Q: What does MACE-MPA-0 (machine-learned potential) give for CoAu5 (P4/mmm) (+0.75% biaxial strain in the (001) plane)?
A: The volume per atom is 17 Å3/atom.

Q: What does SevenNet-l3i5 (machine-learned potential) give for FSeSm (P4/nmm, tetragonal)?
A: The formation energy per atom is -2.9 eV per atom.

Task: estimate the PBEsol result for Ba3O7Ti2 (Imm2, orthorhombic) (ε_biax = -2% in the (010) plane).
Answer: electron effective mass m* 0.60 m0

Task: estimate the r2SCAN result for As4CdGe2Sr (P1, triclinic).
Answer: density ρ 5.207 g/cc, average nearest-neighbor distance 2.546 angstrom, unit-cell parameter a 6.726 angstrom, b-axis lattice constant 6.841 angstrom, length of lattice vector c 14.12 angstrom and mean bond length between the Sr site and its 4 nearest neighbours 3.171 angstrom

Task: estimate the r2SCAN result for Al3In3PSb5 (Pmm2, orthorhombic).
Answer: N(E) within ~0.4 eV of E_F 0.379 states/eV per atom

Task: estimate the PET-OMAD-S (machine-learned potential) result for Cd2GaLiTe4 (I-42m, tetragonal) (in the LiCd2InTe4 lattice).
Answer: Hill shear modulus 13.57 GPa, VRH-averaged elastic modulus E 34.72 GPa, C11 37.03 GPa, C12 19.27 GPa, C13 20.79 GPa and C33 41.29 GPa

Q: What does r²SCAN+D3(BJ) give for AlSiTe3 (C2/m, monoclinic)?
A: The volume per atom is 29 Å3/atom.

Task: estimate the r2SCAN result for InGa5Al2As8 (C2) (at 3 GPa).
Answer: directional harmonic mean hole mass ⟨1/m_h*⟩⁻¹ 0.177 m0

Task: estimate the PBEsol result for NiV (I41/amd, tetragonal).
Answer: bulk modulus B_0 213 GPa

Q: What does rVV10 give for C14H12N2S4 (P-1, triclinic) (at p = 2 GPa)?
A: The lowest optical phonon frequency at Γ (imaginary shown as negative) is 66.07 cm^-1.

Task: estimate the HSE06 result for Mg2VO3 (Immm).
Answer: unit-cell parameter a 2.966 angstrom, b-axis lattice constant 4.253 angstrom, length of lattice vector c 9.045 angstrom, density ρ 4.295 g/cc, average nearest-neighbor distance 2.090 angstrom and shortest O–X distance (X in the first shell) 2.075 angstrom

Q: What does HSE06 give for a sheet of SnO?
A: The calculated smallest direct gap is 4.200 eV.

Q: What does r²SCAN+rVV10 give for C4H4TlI3N2 (P-1)?
A: The formation energy per atom is -0.2 eV per atom.

Task: estimate the GW (G0W0@HSE06) result for magnesium boronitride (Mg3BN3) (P4/mmm, tetragonal) (+1% [001] uniaxial strain).
Answer: calculated smallest direct gap 2.398 eV

Q: What does HSE06 give for Nb3Co2Cu (P4/mmm)?
A: The calculated electronic band gap is 0.0 eV.

Task: estimate the r2SCAN result for Mg6O8Ti (Fm-3m, cubic) (+2% [001] uniaxial strain).
Answer: volume per atom 10 Å3/atom